| compound | symmetry | case | theory | result |
|---|---|---|---|---|
| WNbSSe₃ | Pmm2, No. 25 | neutral W on the Nb site (next to 6 Se), 24-atom supercell | GFN1-xTB (tight binding) | mean density of states in a window of roughly ±0.4 eV centred on E_F 0.479 states/eV per atom |
| NbTi₄N₅ | C2/m, No. 12 | C replacing N (next to 2 Nb and 4 Ti), 1 out of 15 | PBEsol | mean density of states in a window of roughly ±0.4 eV centred on E_F 0.409 states/eV per atom |
| C11b tungsten silicide | - | at a (001) biaxial strain of -3.6% | r2SCAN | mean density of states in a window of roughly ±0.4 eV centred on E_F 0.124 states/eV per atom |
| MoNbSSe₃ | P3m1, No. 156 | - | rev-vdW-DF2 | mean density of states in a window of roughly ±0.4 eV centred on E_F 0.394 states/eV per atom |
| hexagonal magnesium diboride | - | Fe replacing Mg, 1 out of 8 | PBE | mean density of states in a window of roughly ±0.4 eV centred on E_F 0.267 states/eV per atom |
| PtSSe | C2/m, No. 12 | - | GFN1-xTB (tight binding) | mean density of states in a window of roughly ±0.4 eV centred on E_F 0.259 states/eV per atom |
| V6O7F5 | Amm2 | neutral V vacancy (next to 1 F and 5 O), 36-atom cell | PBEsol | mean density of states in a window of roughly ±0.4 eV centred on E_F 0.461 states/eV per atom; DOS spin polarization near E_F 90.77 %; total spin magnetic moment of the cell 17 μ_B; largest on-site spin moment 1.524 μ_B |
| Ti₄CN₃ | P3̄m1, No. 164 | neutral vacant N site (site 2 of 2), 32-atom supercell | PBEsol | mean density of states in a window of roughly ±0.4 eV centred on E_F 0.308 states/eV per atom |
| Li2Ag3Au3 | P-6m2 | - | PBE | mean density of states in a window of roughly ±0.4 eV centred on E_F 0.270 states/eV per atom |
| NiCo₂Si₆ | P3̄m1, No. 164 | Al replacing Co, x_Al = 12.5% | LDA | mean density of states in a window of roughly ±0.4 eV centred on E_F 0.252 states/eV per atom |
| NiCoSi₄ | R3̄m, No. 166 | neutral vacant Co site, 24-atom supercell | LDA | mean density of states in a window of roughly ±0.4 eV centred on E_F 0.258 states/eV per atom |
| PdPtSi | I4̄m2, No. 119 | neutral vacant Si site, 24-atom supercell | PBE | mean density of states in a window of roughly ±0.4 eV centred on E_F 0.271 states/eV per atom |
| WTiCN | P3m1, No. 156 | Ta replacing W, x_Ta = 25% | r2SCAN | mean density of states in a window of roughly ±0.4 eV centred on E_F 0.263 states/eV per atom; DOS spin polarization near E_F 38.43 %; total spin magnetic moment of the cell 3.247 μ_B; largest on-site spin moment 0.693 μ_B |
| IrRhAs2I2 | - | sheet | LDA | mean density of states in a window of roughly ±0.4 eV centred on E_F 0.584 states/eV per atom |
| Ir₂Sr₃O₇ | Ccce, No. 68 | neutral interstitial H atom, 48-atom supercell | PBEsol | mean density of states in a window of roughly ±0.4 eV centred on E_F 0.444 states/eV per atom |
| WNbSe₄ | P6̄m2, No. 187 | neutral vacant Se site (next to 3 Nb), 24-atom supercell | rev-vdW-DF2 | mean density of states in a window of roughly ±0.4 eV centred on E_F 0.275 states/eV per atom |